Simulation summary

1. H_i near the Al$_2$O$_3$/GaN(0001) interface, depth 0.8 Å in GaN from interface 2 (N-polar (000-1) GaN/Al$_2$O$_3$), q = +1: bonded to 1 N, q = -1: bonded to 3 Al: HSE06 (remark: one site in one model; one charge is only metastable; the H stays a proton, with its electrons on the stack's own atoms; this method missed its lab check) (+1/0) charge transition level above the VBM of GaN 4.55 eV, distance below the GaN CBM of the Fermi level at which charge states +1 and 0 have equal formation energy -1.34 eV, E(+1/0) − E$_V$, with E$_V$ of amorphous Al$_2$O$_3$ 6.00 eV, (+1/0) charge transition level below the CBM of amorphous Al$_2$O$_3$ -0.56 eV
2. freestanding anatase-phase (I41/amd) TiO$_2$ nanosheet with (112) faces and 6 cation layers, O adatoms bound as peroxide, 1 per 29 Å² on each surface: r²SCAN+rVV10 (remark: not checked against measurements) mean bond distance from surface O to its 2 nearest-neighbor cations 1.84 Å, mean Bader charge of 2-coordinate oxygen at the surface -1.04 e, mean bond distance from surface O to its 3 nearest-neighbor cations 1.95 Å, mean Bader charge of 3-coordinate oxygen at the surface -1.16 e, mean bond length of peroxide O bound to 2 cations (at the surface) 2.02 Å, mean Bader charge of peroxide O bound to 2 cations (at the surface) -0.57 e
3. HfCl4 adsorbed on hydroxylated α-Al2O3(1-102), with 4.1 terminal OH and 4.1 bridging OH per nm², coverage 0.82 per nm², intact: r²SCAN+rVV10 (remark: a bond of the surface opens) shortest Cl_ads–Al_surf bond distance 2.29 Å, shortest Hf_ads–O_surf bond distance 2.18 Å, d$_{min}$(H···Cl) for O-H···Cl hydrogen bonds donated by the surface 2.27 Å, largest change in d(Hf–Cl) from the free to the adsorbed molecule 0.308 Å
4. individual Bi atom on a free-standing 1H-MoSe$_2$ membrane with a hole of one Mo atom and the six Se atoms bonded to it, adsorption geometry, 74-atom sheet under periodic boundary conditions: r²SCAN+rVV10 E$_{HOMO}$ vs. vacuum level on the side with the atom -5.35 eV, lowest unoccupied level relative to vacuum on the atom side -5.15 eV
5. removal of a neutral OH fragment from AlCl(OH)⁺ in vacuum to leave AlCl⁺: ωB97M-V//ωB97X-D3(BJ) (remark: not checked against measurements) D(0 K) 5.04 eV
6. the reaction SiH3SiH* → SiH3* + SiH* on Si-terminated Mo3Si(110): harmonic transition-state theory on rev-vdW-DF2 (remark: this method missed its lab check on barriers; an adsorbate has partly split) log10(k$_f$/s⁻¹) at 200 °C 8.2, log10(k$_f$/s⁻¹) at 300 °C 9.0, log10(k$_f$/s⁻¹) at 400 °C 9.6
7. rutile modification of TiO$_2$, (110) film strained 50% of the way to the lattice of RhO2, space group Ima2: r²SCAN+rVV10 (remark: not checked against measurements) computed band-gap energy 2.18 eV
8. β-ZrF4(100) with one added ZrF4 unit, ligand transfer F* + Hhfac → hfac* + HF, which hands hfac to the added Zr atom (originally bonded to 6 F), 1.54 nm² cell: HSE06-D3(BJ)//r²SCAN+rVV10 (remark: r2SCAN+rVV10 missed its lab check on barriers; a lower path may exist; includes a rearrangement after desorption; the saddle may be that of another motion) maximum energy climb along the path through desorption, from any state to a later one 1.04 eV
9. neutral Mg atom interacting with a neutral Te atom in vacuum, energetically lowest electronic state obtained: scalar-relativistic r²SCAN HOMO energy at 1.2 Å -6.15 eV, HOMO energy at 1.3 Å -6.12 eV, HOMO energy at 1.4 Å -6.12 eV, HOMO energy at 1.5 Å -6.15 eV, HOMO energy at 1.6 Å -6.22 eV, HOMO energy at 1.8 Å -5.73 eV
10. rearranged form of amorphous SiO2 with OH, recoil ejection of OH from the surface, single trajectory, recoil energy 7.304 eV, whole OH group kicked along the outward surface normal, 1 O–Si bond to the surface, group's O atom 0.31 Å below the topmost atom, 1.45 nm² cell, 0 K: r²SCAN molecular dynamics (remark: a learned potential made the glass) vertical displacement of OH at 6.19 fs 0.53 Å, vertical displacement of OH at 13.68 fs 1.05 Å, vertical displacement of OH at 22.63 fs 1.51 Å, vertical displacement of OH at 36.13 fs 2.01 Å, vertical displacement of OH at 54.13 fs 2.52 Å
11. gaseous GeHCl⁺, doublet, cation of: chlorogermylene: ωB97X-D3(BJ) zero-point energy 0.186 eV
12. shorted PbTiO$_3$-based FeCAP (P4mm phase, (001) orientation) with Al(001) electrodes, 17 cation planes thick, ending in PbO, fcc Al strained to fit the film, abrupt single-domain model: RPBE on r²SCAN+rVV10 geometries (remark: the same calculation in r2SCAN+rVV10 missed its lab check; sensitive to the k-mesh; a band edge is near the Fermi level in r2SCAN+rVV10, so carriers may spill into the film; includes any change in the interface's bonding) change in electron Schottky barrier height on polarization reversal (P away from minus toward the electrode) 0.41 eV
13. (11-23) twin boundary in WC-type WC: r²SCAN + Landauer transport (remark: this method missed its lab check on pure metals' clean boundaries) RA 10.7 fΩ m², mean probability of electron backscattering at the interface 73.5 %, area-normalised Landauer conductance, G/A 0.06902 ×10¹⁵ S/m²
14. Ag [Fm-3m], interstitial Cl: PBEsol (remark: not checked against measurements) site energy of Cl relative to its most favourable site, E$_f$ − E$_f$,min 2.23 eV
15. undercoordinated As with one dangling bond, two bonds to Ga and one to Al near the interface of Al$_2$O$_3$-capped, As-terminated GaAs(001), 1.0 Å into the GaAs from interface 2, the lower As-terminated (001) face of GaAs against Al2O3, total charge 0, reaction: As• + H2 → As-H + H: HISS (remark: one path at one site in one model; the released atom ends up bonded, not free; not checked against measurements) energy of the initial state relative to the neutral passivated site alone and a free H atom -1.47 eV, energy of the transition state relative to the neutral passivated site alone and a free H atom -0.80 eV
16. WF$_3$ adsorbate on W(110): detailed balance with unit sticking on optB88-vdW//rev-vdW-DF2 (remark: the same calculation in rev-vdW-DF2 missed its lab check on binding energies) log10 of the desorption rate constant in s⁻¹ at 200 °C -38.2, log10 of the desorption rate constant in s⁻¹ at 300 °C -28.4, log10 of the desorption rate constant in s⁻¹ at 400 °C -21.5
17. rhombohedral ZnInGaO$_4$ [R3m, rhombohedral], Pt dopant on a Zn site, Δμ$_i$ = 0 for all elements, relative to the elemental phases: HSE06 (remark: a hybrid suits this metal reservoir poorly; not checked against measurements) formation energy with the Fermi level at midgap 3.84 eV, most stable charge state with the Fermi level at midgap 1 e, E$_{form}$ at the VBM (q = +3) 0.80 eV, E$_{form}$ at the VBM (q = +2) 1.10 eV, E$_{form}$ at the VBM (q = +1) 2.33 eV, E$_{form}$ at the VBM (q = 0) 4.46 eV
18. tetragonal BaAl$_2$Ge$_2$ [I4/mmm, tetragonal], at the r2SCAN equilibrium geometry: r²SCAN + SOC + Boltzmann transport with a constant relaxation time (remark: the same calculation in r2SCAN missed its lab check on Hall coefficients for a constant mean free path) normal Hall coefficient at 295 K (low field along a, negative for n-type conduction) 3.42 ×10⁻¹⁰ m³/C, ordinary part of the weak-field Hall coefficient at 295 K for H//c (R$_H$ < 0 if electron-like) 0.061 ×10⁻¹⁰ m³/C, direction-averaged ordinary low-field Hall coefficient R$_H$ at 295 K (negative for electrons) 2.30 ×10⁻¹⁰ m³/C
19. bond scission of adsorbed CH$_3$C(CH)O that gives CH$_3$CCH* and O* on molybdenum (110): optB88-vdW//rev-vdW-DF2 (remark: not checked against measurements) ΔE$_{rxn}$ (species adsorbed separately) -2.29 eV
20. wurtzite GaN with 4.17% Ca and 4.17% Zr on the cation sublattice, zero stress, single Ga$_{44}$Ca$_2$Zr$_2$N$_{48}$ SQS, homogeneous polarization switching via the nonpolar h-BN-like phase: r²SCAN+rVV10 (remark: not checked against measurements) ferroelectric switching energy barrier 410.1 meV per formula unit, relative energy of the reversed state (initial state = 0, dopants not redistributed) 3.8 meV per formula unit, half of the polarisation reversal 2P_s along the c-axis 129.1 μC cm⁻²
21. diamond cubic Si [Fd-3m, cubic], O interstitial complexed with a substitutional Ge atom, charge 0, C1 but nearly Cs symmetry, local vibrational mode: the highest of 2, an asymmetric Si-O-Si stretch: r2SCAN harmonic vibrational wavenumber 1153 cm^-1, harmonic frequency calculated in the 64-atom host supercell with one k-point 1137 cm^-1, ¹⁸O-labelled mode wavenumber in the harmonic approximation (label replacing the ¹⁶O of the defect) 1100 cm^-1
22. amorphous InGaZnO_x (In/Ga/Zn molar ratio 2/2/1), O atom (bonded to 1 In, 1 Ga and 1 Zn; 3.74 Å from the defect) at interstitial H (charge -1; as a hydroxyl; nearest metals Ga at 2.4 Å, In at 2.4 Å, Zn at 2.5 Å, Zn at 2.7 Å and In at 3.1 Å): LAK on r²SCAN geometries (remark: such values missed their lab check; a learned potential made the glass; metals trap two of the electrons, and in HSE06 such forms are almost never as stable as charge +1; includes a lasting rearrangement of the glass) ¹⁷O quadrupole coupling constant (C_Q) 5.54 MHz
23. beta-Si$_3$N$_4$ [P6$_3$/m, hexagonal], Cr dopant on a Si site, charge 0, spin 1, about Cs symmetry, nucleus: Cr with 4 N at 1.79 to 1.84 Å, part of the defect and with the most spin: HSE06 (remark: not checked against measurements) ⁵³Cr quadrupole coupling constant 6.95 MHz, asymmetry parameter η 0.85
24. gas-phase dissociative ionization e⁻ + GaMeBr2 → GaBr2⁺ + CH3 + 2 e⁻: ωB97M-V//ωB97X-D3(BJ) (remark: not checked against measurements) 0 K thermochemical limit for the reaction 10.93 eV